| Formula | Space group | Method | DOS within ~0.2 eV of E_F [states/eV per atom] |
|---|---|---|---|
| Nb2Se | P4/nmm | r2SCAN-L | 0.618 |